DFT results

Calculations on PbMnPa₂O₈ (No. 65) with r2SCAN shifted to the HSE06 gap yield a calculated onset above band gap of 0.60 eV, an onset of direct absorption at 10 per μm of 2.71 eV, a direct absorption at 589 nm of 0.082 per μm and an efficiency of an ideal solar cell 0.5 μm thick by direct absorption of 10.3 %. Calculations on Tl₂BaSn₂S₄ (No. 12) with r2SCAN+rVV10 shifted to the HSE06 gap yield a calculated onset above band gap of 0.02 eV, an onset of direct absorption at 10 per μm of 1.58 eV, a direct absorption at 589 nm of 12 per μm and an efficiency of an ideal solar cell 0.5 μm thick by direct absorption of 26.9 %.